First-principles data

- Sc₄Cu₄Al₄InSn₃ (Immm, #71): MACE-MPA-0 (machine-learned potential) E_form -0.32 eV/atom
- ordered Y₃RhAl₀.₅In₂.₅Ge₂ (Amm2, #38): r2SCAN mean In–neighbor distance (6 nearest neighbors) 2.872 Å
- CsAuTe, (001) film, about 14 Å thick, with Rb for the outermost Cs: HSE12s theoretical lowest direct band-gap energy E_dir 1.803 eV
- paramontroseite VO₂, (100) surface plane, 4.6-Å-thick slab: HSE06 (remark: doubtful) electron affinity (EA) 5.87 eV
- Sr₃Mg₂As₄ (C2/m, #12): r2SCAN volume per atom 26.6 A^3/atom
- Zr3Ir4 (R-3), Pt substituting for Ir (14-fold site), 1 in 16: BEEF-vdW substitution energy -0.57 eV
- Mg₃Nb₆O₁₁ (P-3m1, #164), P atom occupying an O lattice site (next to 1 Mg and 3 Nb), substitution level 1/22: PBEsol substitution energy 5.20 eV
- Hf3S4Te2 (P3m1), neutral Hf vacancy (site 3 of 3), 36-atom cell: r²SCAN+D3(BJ) (remark: doubtful: the cell, or its vacuum, may be too small for this result) DOS near EF (about ±0.4 eV) 0.182 states/eV per atom
- TiCoPtGa, (100)-oriented film, ~10 Å thick, outermost Ga replaced by Pb: HSE06 DOS near EF (about ±0.2 eV) 0.518 states/eV per atom
- RhAgTe4 (P2/m), (100) surface, 5.1 Å film: PBEsol+DMFT theoretical electronic band gap 0.00 eV
- Hf₃VO₈ (C2/m, #12), neutral O-site vacancy (site 1 of 3), 36-atom supercell: PBEsol DOS near EF (about ±0.4 eV) 0.299 states/eV per atom, spin polarization P close to the Fermi level 99.25 %, net μ_spin per cell 5 Bohr magnetons, highest spin magnetic moment among all atomic sites 1.318 Bohr magnetons
- Ba₂IrNiZn₆ (R-3m, #166), (10-10) surface plane, 7.6-Å-thick slab: r²SCAN+rVV10 work function 2.98 eV
- Ca₅Pt₂ (C2/c, #15), (001) surface plane, 11.2-Å-thick slab: AM05 DOS near EF (about ±0.2 eV) 0.437 states/eV per atom
- In₂PbF₄, freestanding sheet: r²SCAN+rVV10 theoretical largest gap near EF 2.943 eV, theoretical electronic gap between occupied and empty levels 2.943 eV
- Sr₂CaGa₂P₄ (P1, #1): SCAN+rVV10 hole conductivity effective mass (directional harmonic mean) 0.340 m₀
- ZnY2GeN4 (Fmm2): r2SCAN optical absorption threshold at 10 per micron 3.128 eV, reflectance R at λ = 589 nm 22.01 %, n at 589 nm 2.767, 589 nm extinction coefficient 0.017, n at 193 nm 1.982, 193 nm extinction coefficient 1.533